Calculated properties

When rhombohedral Sc₂SiTe (R-3m, #166) (+1% biaxial strain in the (10-10) plane) is calculated with TPSS, the density of states within about 0.2 eV of the Fermi level is 0.197 states/eV per atom and the mean Fermi velocity is 5.477 10⁵ m/s. When trigonal VTa₃Nb₂C₃ (P3m1, #156) is calculated with AM05 (remark: doubtful), the density of states within about 0.2 eV of the Fermi level is 0.340 states/eV per atom. We ran PBEsol on rhombohedral IrPt₃Rh₄ (R-3m, #166) (at 1.5 GPa) and found that its density of states within about 0.2 eV of the Fermi level is 1.485 states/eV per atom. When In (I4/mmm) (+2% uniaxial strain along [001], other dimensions held) is calculated with HSE06, the density of states within about 0.2 eV of the Fermi level is 0.371 states/eV per atom and the mean Fermi velocity is 17.50 10⁵ m/s. We ran LDA on orthorhombic Ba₂HfTiRh₂As₄ (C222, #21) (on the lattice of Ba2HfTiRh2P4) and found that its density of states within about 0.2 eV of the Fermi level is 0.409 states/eV per atom. We ran PBEsol on MgRhPtAl (F-43m) and found that its density of states within about 0.2 eV of the Fermi level is 0.469 states/eV per atom, its mean Fermi velocity is 4.649 10⁵ m/s, its shear modulus (Hill average) is 56.58 GPa, its Young's modulus (Hill average) is 153.1 GPa, its elastic constant C11 is 204.2 GPa and its elastic constant C12 is 157.2 GPa. We ran SG4 on tetragonal Ba₂IrO₄ (I4/mmm, #139) (+1% biaxial strain in the (110) plane) and found that its density of states within about 0.2 eV of the Fermi level is 0.529 states/eV per atom, its energy relative to the unstrained cell is 1.692 meV/atom and its mean in-plane stress, positive in tension is 1.966 GPa. We ran HSE06 on hexagonal AgZn₅ (P-62m, #189) and found that its density of states within about 0.2 eV of the Fermi level is 0.136 states/eV per atom. We ran r2SCAN+SOC on tetragonal AuAg₄ (I4/m, #87) (at 5 GPa) and found that its density of states within about 0.2 eV of the Fermi level is 0.246 states/eV per atom. We ran r2SCAN on tetragonal RuPt (P4/nmm, #129) and found that its density of states within about 0.2 eV of the Fermi level is 0.820 states/eV per atom and its mean Fermi velocity is 5.652 10⁵ m/s. When orthorhombic Co₂C (Pnnm, #58) is calculated with OFR2, the density of states within about 0.2 eV of the Fermi level is 0.937 states/eV per atom. We ran MVS on MgAlB4 (Immm) and found that its density of states within about 0.2 eV of the Fermi level is 0.120 states/eV per atom.